DFT (LDA) gives LaNiGaGe (Cmcm, orthorhombic) an energy of formation of -0.76 eV/atom.
DFT (r2SCAN) predicts that RuOs3B4 (P-6m2, hexagonal) has an energy of formation of -0.29 eV/atom.
DFT (r2SCAN) gives BaPdAs (P2_13, cubic) an energy of formation of -1.07 eV/atom.
DFT (PBEsol) predicts that Ni31Ge6Si6 (P321) has an energy of formation of -0.44 eV/atom.
r2SCAN+rVV10 predicts that ThRh (Pm-3m, cubic) has an energy of formation of -0.70 eV/atom. Experiment gives ThRh (orthorhombic, Cmcm) a formation enthalpy of -232.6 kJ/mol (298 K).
DFT (PBE) predicts that K2Cu3Se3 (P4/nmm, tetragonal) has an energy of formation of -0.55 eV/atom.
DFT (r2SCAN) predicts that Li2TiF6 (P42/mnm) has an energy of formation of -3.51 eV/atom.
DFT (r2SCAN) gives LaPd (Fm-3m, cubic) an energy of formation of -0.77 eV/atom. Experimentally, LaPd (Cmcm) has a formation enthalpy of -150 kJ/mol (298 K, high temperature calorimetry).
r2SCAN+rVV10 predicts that Zr2Ru3Sb2 (R3m) (no spin) has an energy of formation of -0.70 eV/atom.
r2SCAN+rVV10 gives NaLiPtSb (F-43m, cubic) an energy of formation of -0.51 eV/atom.
DFT (r2SCAN) gives Sr3InRhO6 (R-3c) an energy of formation of -2.38 eV/atom.
r2SCAN+rVV10 predicts that UTiO5 (Pbcm, orthorhombic) has an energy of formation of -3.19 eV/atom.
r2SCAN+D4 gives ZrNCl (zirconium chloronitride) (R-3m, rhombohedral) an energy of formation of -2.19 eV/atom.
DFT (r2SCAN) predicts that RhPtGa3 (P3m1, trigonal) has an energy of formation of -0.62 eV/atom.
DFT (r2SCAN) gives YSF (R-3m) an energy of formation of -3.32 eV/atom.
HSE06+D3 gives TiO2 (titanium(IV) oxide) (Pmmn, orthorhombic) an energy of formation of -3.12 eV/atom. Experiment gives TiO2 (phase not stated) a formation enthalpy of -944.7 kJ/mol (298 K).
DFT (r2SCAN) predicts that TiNi6Si (P4/mmm, tetragonal) has an energy of formation of -0.45 eV/atom.
DFT (PBE) gives MgCuGe (P4/nmm, tetragonal) an energy of formation of -0.19 eV/atom.
r2SCAN+rVV10 predicts that Ba2ZnP2 (Ibam, orthorhombic) has an energy of formation of -1.11 eV/atom.
DFT (r2SCAN) gives RaPd3 (Pnma, orthorhombic) an energy of formation of -0.35 eV/atom.
r2SCAN+rVV10 gives SrTiO3 (strontium titanium trioxide) (R-3c, rhombohedral) an energy of formation of -3.53 eV/atom. In experiments on SrTiO3 (Pm-3m), the formation enthalpy is -3.4666 eV/atom (298 K).
r2SCAN+rVV10 gives chalcopyrite lithium gallium ditelluride an energy of formation of -0.72 eV/atom.
DFT (PBE) gives Cu3Sb4Se8 (Pm, monoclinic) an energy of formation of -0.20 eV/atom.
r2SCAN+rVV10 gives Ba2YInSe5 (Cmc2_1, orthorhombic) an energy of formation of -1.94 eV/atom.
DFT (r2SCAN) gives La3Au2Si2 (Immm) an energy of formation of -0.85 eV/atom.
vdW-DF3-opt2 predicts that KAs4O6Cl (Fmm2, orthorhombic) has an energy of formation of -1.27 eV/atom.
DFT (r2SCAN) predicts that NaSb(BO3)2 (R-3, rhombohedral) has an energy of formation of -2.21 eV/atom.
DFT (r2SCAN) predicts that CaNb3O3 (Pm-3m, cubic) has an energy of formation of -1.81 eV/atom.
DFT (r2SCAN) predicts that Co2TlAs2 (I4/mmm, tetragonal) has an energy of formation of -0.09 eV/atom.
DFT (r2SCAN) predicts that TmRhAl (Pnma, orthorhombic) has an energy of formation of -1.01 eV/atom.
DFT (r2SCAN) predicts that Sr3Ca3IrPt2 (P3m1) has an energy of formation of -0.57 eV/atom.
r2SCAN+rVV10 gives antifluorite dirhodium phosphide an energy of formation of -0.84 eV/atom.